First-principles data

Formula, Symmetry, System, Method, Remark, Result
hexagonal Ti2Si3, "P6_3/mmc, no. 194", "neutral titanium vacancy, supercell of 40 atoms", r2SCAN, -, average nearest-neighbor outward relaxation at the defect site -0.116 Å; largest displacement of a host atom 0.195 Å
BaAgGa3, I4mm, "neutral Ba vacancy, 25-atom cell", r2SCAN, -, average nearest-neighbor outward relaxation at the defect site -0.051 Å; largest displacement of a host atom 0.151 Å
monoclinic W3NbTa2C6, "Cm, no. 8", "neutral tungsten vacancy (site 2 of 3), supercell of 24 atoms", r2SCAN, -, average nearest-neighbor outward relaxation at the defect site 0.157 Å; largest displacement of a host atom 0.190 Å
hexagonal WTaSSe3, "P-6m2, no. 187", "neutral selenium vacancy (site 2 of 3), supercell of 36 atoms", r²SCAN+rVV10, -, average nearest-neighbor outward relaxation at the defect site 0.205 Å; largest displacement of a host atom 0.570 Å
tetragonal ordered CdSe0.25Te0.75, "P-4m2, no. 115", "neutral selenium vacancy, supercell of 32 atoms", PBEsol, -, average nearest-neighbor outward relaxation at the defect site 0.004 Å; largest displacement of a host atom 0.787 Å
tetragonal ZnRh9Ti2, "P4/mmm, no. 123", "neutral antisite rhodium on the titanium sublattice, supercell of 48 atoms", r2SCAN, -, average nearest-neighbor outward relaxation at the defect site -0.012 Å; largest displacement of a host atom 0.034 Å
tetragonal In2CdSiAs4, "I-42m, no. 121", "neutral antisite indium on the silicon sublattice, supercell of 32 atoms", r2SCAN, -, average nearest-neighbor outward relaxation at the defect site 0.222 Å; largest displacement of a host atom 0.228 Å
tetragonal CuCsF3, "I4/mcm, no. 140", "neutral fluorine vacancy (6-fold site), supercell of 30 atoms", r2SCAN, -, average nearest-neighbor outward relaxation at the defect site 0.097 Å; largest displacement of a host atom 0.130 Å
orthorhombic In8P5As2Sb, "Amm2, no. 38", "neutral antisite antimony on the indium sublattice (site 2 of 4), supercell of 32 atoms", r2SCAN, -, average nearest-neighbor outward relaxation at the defect site 0.087 Å; largest displacement of a host atom 0.146 Å
cubic Zn4MnZr, "F-43m, no. 216", "neutral manganese vacancy, supercell of 24 atoms", r2SCAN, -, average nearest-neighbor outward relaxation at the defect site -0.008 Å; largest displacement of a host atom 0.140 Å
hexagonal Ga4Pt6Sr, "P-6m2, no. 187", "neutral gallium vacancy (9-fold site), supercell of 33 atoms", r2SCAN, -, average nearest-neighbor outward relaxation at the defect site -0.126 Å; largest displacement of a host atom 0.190 Å
tetragonal AgRhMg5, "P4/mmm, no. 123", "neutral rhodium vacancy, supercell of 28 atoms", r2SCAN, -, average nearest-neighbor outward relaxation at the defect site 0.032 Å; largest displacement of a host atom 0.126 Å
ZrTiSn, P31m, "neutral Ti vacancy, 27-atom cell", r2SCAN, -, average nearest-neighbor outward relaxation at the defect site -0.238 Å; largest displacement of a host atom 0.409 Å
tetragonal Sc2Ba3O7, "I4/mmm, no. 139", "neutral barium vacancy (12-fold site), supercell of 24 atoms", r2SCAN, -, average nearest-neighbor outward relaxation at the defect site 0.072 Å; largest displacement of a host atom 0.111 Å
tetragonal Li2K2SSe, "P4mm, no. 99", "neutral potassium vacancy (14-fold site), supercell of 24 atoms", r2SCAN, -, average nearest-neighbor outward relaxation at the defect site -0.053 Å; largest displacement of a host atom 0.168 Å
rhombohedral Cu3P2O8, "R3, no. 146", "neutral phosphorus vacancy (site 1 of 2), supercell of 26 atoms", r2SCAN, not the ground state, average nearest-neighbor outward relaxation at the defect site -0.308 Å; largest displacement of a host atom 1.487 Å
monoclinic Mo2W3Ta2, "C2/m, no. 12", "neutral antisite tantalum on the tungsten sublattice (14-fold site), supercell of 28 atoms", r2SCAN, -, average nearest-neighbor outward relaxation at the defect site 0.010 Å; largest displacement of a host atom 0.032 Å
α-lithium antimonide, -, "neutral lithium vacancy (9-fold site), +2.4% biaxial strain in the (0001) plane, 24-atom supercell", PBEsol, -, average nearest-neighbor outward relaxation at the defect site -0.090 Å; largest displacement of a host atom 0.146 Å
tetragonal GaRu5Zr4, "P4/mmm, no. 123", "neutral zirconium vacancy (14-fold site), supercell of 40 atoms", r2SCAN, -, average nearest-neighbor outward relaxation at the defect site -0.016 Å; largest displacement of a host atom 0.172 Å
CrNi7, Fm-3m, "neutral Ni vacancy (next to 2 Cr and 10 Ni), 32-atom cell", PBEsol, -, average nearest-neighbor outward relaxation at the defect site -0.031 Å; largest displacement of a host atom 0.064 Å
tetragonal PtHf2Si2, "P4/mbm, no. 127", "neutral antisite platinum on the hafnium sublattice, supercell of 40 atoms", r2SCAN, doubtful: the result may have an error that comes from the set-up or the analysis, average nearest-neighbor outward relaxation at the defect site -0.007 Å
NbMo2RuN4, P3m1, "neutral Nb vacancy, 32-atom cell", r2SCAN, -, average nearest-neighbor outward relaxation at the defect site 0.058 Å; largest displacement of a host atom 0.162 Å
tetragonal Ga2ZnNi9, "P4/mmm, no. 123", "neutral nickel vacancy (site 3 of 4), supercell of 48 atoms", r2SCAN, -, average nearest-neighbor outward relaxation at the defect site -0.026 Å; largest displacement of a host atom 0.041 Å
MgMoPt6, P4/mmm, "neutral Mg-on-Pt antisite (next to 4 Mo and 8 Pt), 32-atom cell", r2SCAN, -, average nearest-neighbor outward relaxation at the defect site -0.007 Å; largest displacement of a host atom 0.070 Å